Computed values

At the DFT (r2SCAN) level, Nb_Zr (next to 12 Zr) in Mg1 Zr3 (space group P4/mmm) (1 in 27) shows a density of states within about 0.4 eV of the Fermi level of 0.934 states/eV per atom.

At the DFT (r2SCAN) level, Au3Ag2Zn2 (space group C2/m) shows a volume of 16.5 Å³ per atom.

At the DFT (r2SCAN) level, the Co1 Fe1(110) surface (space group Pm-3m) (7.9 Å film) shows a surface energy of 2.68 J/m².

At the r2SCAN+SOC level, Bi_Mg^× (10-fold site) in Au1 Bi2 Mg6 (space group P-62m) (27-atom cell, from the pure elements) (remark: doubtful: it includes the strain energy of another functional's geometry) shows a formation energy of 1.56 eV.

At the DFT (PBEsol) level, Mg_Sc in Ge6 Os7 Sc4 (space group Im-3m) (1 in 8) shows a substitution energy of 2.05 eV.

At the DFT (r2SCAN) level, a freestanding sheet of Ni5 Se2 Si1 (space group I4/mmm) (1 layer) shows a density of states within about 0.2 eV of the Fermi level of 0.563 states/eV per atom.

At the optB86b-vdW level, Fe1 Ni6 (space group I4/mmm) shows a density of states within about 0.4 eV of the Fermi level of 1.351 states/eV per atom, a spin polarisation near the Fermi level of -53.25 % and a largest spin moment on one atom of 2.491 μB.

According to mBEEF, the Pd1 Ti2 Zn1(100) surface (space group I4/mmm) (7.7 Å film) has a theoretical band gap of 0.00 eV.

At the DFT (r2SCAN) level, As4 Be1 Sn2 Zn1 (space group I-42m) shows a hole mass (harmonic mean over directions) of 0.114 m_e.

According to r2SCAN+rVV10, Mg_In (12-fold site) in In4 Ni1 (space group R-3m) (1 in 28) (remark: doubtful: the cells may differ in a second way, such as a distortion that only some of them made, so their differences needn't come from the stated change) has a density of states within about 0.4 eV of the Fermi level of 0.416 states/eV per atom.

According to DFT (r2SCAN), V_N^× in Al1 In1 N1 Sb1 (space group P3m1) (36-atom cell) has a largest shift of a host atom of 0.857 Å.

According to AM05, Pd2 Si1 (space group P31m) has a density of states within about 0.4 eV of the Fermi level of 0.229 states/eV per atom.

At the DFT (PBEsol) level, Ag_Ni in Ni1 Rh3 (space group Pm-3m) (1 in 8) shows a density of states within about 0.4 eV of the Fermi level of 1.469 states/eV per atom, a spin polarisation near the Fermi level of -8.05 % and a largest spin moment on one atom of 0.853 μB.

According to PET-OMat-S (machine-learned potential), V_Ti^× (site 1 of 2) in C1 Mo1 Ti1 (space group R3m) (24-atom cell, from the pure elements) has a formation energy of 4.09 eV.

At the r2SCAN+SOC level, the (101) surface of CaAuBi2 (space group P4/nmm) (12.6 Å film) shows a work function of 4.07 eV.

According to r2SCAN+rVV10, Al substituting for Ga (site 1 of 2) in InGaSe2 (space group R3m) (1 in 8) (remark: doubtful: it includes the strain energy of another functional's geometry) has a substitution energy of -0.36 eV.